Computed values

clean Cu(111), ordered monolayer of the phosphonic acid C6H7O3P (R-PO(OH)2 → RPO3H* + ½ H2, R = phenyl), 3.64 molecules per square nanometre, with 1 in the computational cell by optB88-vdW on rev-vdW-DF2 geometries (remark: not checked against measurements; noisy by about 0.05 eV) -> work function of the uncoated surface 5.08 eV